the aqueous cleavage of the Si-O bond of SiF2-O in the ring SiF2O(SiH2O)2 (a cluster model of strained SiO2) by H3PO4, 3 further explicit waters, etchant at 1 mol/L, associative path by ωB97M-V/SMD//B3LYP-D4 (remark: this method missed its lab check; the change with temperature is unreliable) -> Gibbs free energy barrier at 80 °C (largest rise from the reactants or any preceding minimum) 59.1 kJ/mol, log₁₀(k_TST/s⁻¹) per bond (80 °C, [etchant] = 1 M) 4.1, Gibbs free energy barrier at 160 °C (largest rise from the reactants or any preceding minimum) 75.7 kJ/mol, log₁₀(k_TST/s⁻¹) per bond (160 °C, [etchant] = 1 M) 3.8
bixbyite Y₂O₃, N dopant on an O site (N(O)), charge 0, spin 1/2, about C1 symmetry, nucleus: O with 4 Y at 2.22 to 2.34 Å, 4.6 Å from the atom with the most spin by HSE06 hybrid DFT -> ¹⁷O isotropic hyperfine coupling constant -6.45 MHz, ¹⁷O axial hyperfine parameter b with A∥ = a + 2b -2.65 MHz, e²qQ/h for ¹⁷O -0.69 MHz, EFG asymmetry parameter η 0.85, Voronoi spin population of the atom 0.015 electrons, integrated s spin density inside the atomic PAW sphere 0.001 electrons
gas-phase reaction AuMe(PEt3) → AuMe + PEt3 by ωB97M-V//PBE0-D3(BJ) (remark: this method missed its lab check) -> bond dissociation enthalpy, ΔH_298 198.9 kJ/mol, free energy change ΔG for the reaction at 298 K, 1 bar 154 kJ/mol, free energy change ΔG for the reaction at 500 K, 1 bar 120 kJ/mol, free energy change ΔG for the reaction at 700 K, 1 bar 88 kJ/mol
Al(Me-amd)I2 on the Al/Sc-terminated Al₃Sc(111) surface, Me-amd: N,N'-dimethylacetamidinate by detailed balance with unit sticking on optB88-vdW//rev-vdW-DF2 (remark: the same calculation in rev-vdW-DF2 missed its lab check on binding energies; an adsorbate has partly split; some starts fell apart, so it may be short-lived) -> lg(k_des/s⁻¹) at T = 200 °C -2.5, lg(k_des/s⁻¹) at T = 300 °C 1.2, lg(k_des/s⁻¹) at T = 400 °C 3.9
gas-phase reaction Zr(SiH3)4 → Zr(SiH3)3 + SiH3 by ωB97M(2)//PBE0-D3(BJ) (remark: not checked against measurements) -> bond dissociation enthalpy, ΔH_298 224.5 kJ/mol
SiO₂ (amorphous, dried, strained and exposed Si, free OH: 1.4/nm²), C atom (bonded to 2 H, C and N; one of 2 alike) of intact adsorbed SiMe3(NEt2), coverage 0.69 per nm² by r2SCAN ΔSCF on r2SCAN+rVV10 geometries (remark: not checked against measurements; one small patch, and a learned potential made the glass; the surface is metastable, as it has a lower form) -> core-level C 1s binding-energy shift (relative to C bonded to 2 H, N and C in gaseous SiMe3(NEt2)) 0.67 eV, initial-state part of the C 1s shift (relative to C bonded to 2 H, N and C in gaseous SiMe3(NEt2)) 1.53 eV, final-state (screening) part of the C 1s shift (relative to C bonded to 2 H, N and C in gaseous SiMe3(NEt2)) -0.86 eV
overlayer of (CH₃)₃CN on Si-terminated TaSi₂(101̄2), 2.04 nm² cell by RPBE//rev-vdW-DF2 (remark: not checked against measurements) -> average formation energy ΔE_form per adsorbed species at 3.9 adsorbates/nm², with gaseous CH₄, NH₃ and H₂ as references 4.33 eV
the gas-phase reaction Y(NEt2)3 → YH(NEt2)2 + EtN=CHMe by CCSD(T)//PBE0-D3(BJ) (remark: not checked against measurements; the saddle lies below the separated products) -> enthalpy of activation, ΔH‡, at T = 298 K for one step 92.2 kJ/mol
isolated system of one neutral lithium atom and one neutral barium atom, lowest electronic state found, relative to the separate atoms by scalar-relativistic CCSD(T) (remark: not checked against measurements; less sure, as one determinant describes the pair poorly) -> interaction energy at a separation of 0.5 Å 406.8 eV
C (Fd-3m), Mo on C's site, neutral, 2 unpaired electrons by r2SCAN + T-matrix (remark: not checked against measurements; leaves out scattering by the defect's spin or reorientation) -> frequency of resonant phonon scattering 5.5 THz
MoF₅ adsorbed on Si-terminated t-MoSi₂(112) by rev-vdW-DF2 -> change in zero-point energy upon adsorption 0.01 eV, q_ads (Bader) -1.83 e, adsorption-induced work function change at a coverage of one adsorbate per 1.24 nm² 0.75 eV, highest adsorbate normal-mode frequency (harmonic approximation) 633 1/cm
dissociation of adsorbed SiIOCH(CH₃)₂ into SiOCH(CH₃)₂* and I* on Si-terminated C54 TiSi₂(111) by optB88-vdW//rev-vdW-DF2 (remark: the same calculation in rev-vdW-DF2 missed its lab check; no saddle, as the path falls straight to the products) -> energy barrier of the proposed pathway from the adsorbed reactant 0.41 eV